Computed values

free-standing (101) slab of polar orthorhombic (Pca21) Hf0.5Zr0.5O2 with 7 cation layers, [001] polar axis, Hf and Zr on alternating atomic planes, pristine surfaces
functional: PBEsol on r2SCAN+rVV10 geometries
remark: not checked against measurements; it may have no barrier to the lower form; only metastable
vacuum level at the polarization's positive face minus that at its negative face: -1.77 eV

free-standing (111) slab of polar orthorhombic (Pca21) HfO2 with 2 cation layers, polar axis along c, 4 O per surface replaced by 2 F each, per 45 Å² cell
functional: HSE06 on r2SCAN+rVV10 geometries
remark: not checked against measurements; it may have no barrier to the lower form; only metastable
vacuum level at the polarization's positive face minus that at its negative face: -0.45 eV
change in ionisation energy from the bare film (from the bulk band edge, mean of both faces): 2.88 eV